Computed values

monoclinic rubidium uranium bromide Rb2UBr6 (P2_1/c) | r2SCAN+U | volume 38.9 Å3/atom
NiAu2Tl3Bi3 (P-62m) | PBEsol | volume 23.9 Å3/atom
triclinic Cr2La3O12Ru2Sr (P1) | r2SCAN | volume 12.1 Å3/atom
tetragonal barium gallium oxide Ba3Ga2O6 (I4/mmm) | r2SCAN | volume 15.4 Å3/atom
monoclinic barium silver ruthenium oxide Ba2AgRuO6 (C2/m) | r2SCAN | volume 14.4 Å3/atom
rhombohedral hafnium tin carbide Hf3Sn2C2 (R-3m) | r2SCAN | volume 18.3 Å3/atom
Li10Zn8N9 (P31m) | r2SCAN | volume 9.5 Å3/atom
tetragonal Hg2SiTe4 (I-4) | r2SCAN+rVV10 | volume 32.0 Å3/atom
monoclinic SSeTa8 (P2_1/m) | r2SCAN | volume 18.1 Å3/atom
AlCl2 (Pnna) | r2SCAN+rVV10 | volume 27.4 Å3/atom
tetragonal zinc beryllium telluride ZnBe3Te4 (I-42m) | r2SCAN+rVV10 | volume 23.8 Å3/atom
monoclinic Ge3KP3 (C2/m) | r2SCAN+rVV10 | volume 23.5 Å3/atom
monoclinic Au3Ge2P4 (C2/c) | r2SCAN | volume 19.6 Å3/atom
orthorhombic zirconium tantalum carbide ZrTa2C3 (Fddd) | r2SCAN | volume 11.7 Å3/atom
Al3GeP2 (I-4m2) | r2SCAN | volume 21.5 Å3/atom
TaNbSn (P4/nmm) | r2SCAN | volume 19.4 Å3/atom